According to RPBE, Si diffusion along the (10-13)[1-210] symmetric tilt grain boundary in hcp Ru (remark: the same calculation in r2SCAN missed its lab check) has an energy of the substitutional Si above the most stable state of Si there of 0.00 eV, an energy of the pair of substitutional Si and a vacancy on Ru sites above the most stable state of Si there of 1.70 eV and an energy of the Si interstitial or interstitialcy above the most stable state of Si there of 1.32 eV.
According to r2SCAN, Si diffusion along the coincidence interface of Rh(111) with bcc Ta(110) (matched at 6:5 surface cells, rotated by 19.5°, Ta strained by -0.4% and -2.4%) (remark: this method missed its lab check; an idealized interface) has an energy of the substitutional Si above the most stable state of Si there of 0.00 eV.
According to RPBE, diffusion of Si along the Σ11 (113)[1-10] symmetric tilt GB in fcc Ir (remark: the same calculation in r2SCAN missed its lab check) has an energy of the substitutional Si above the most stable state of Si there of 0.00 eV and an energy of the pair of substitutional Si and a vacancy on Ir sites above the most stable state of Si there of 1.12 eV.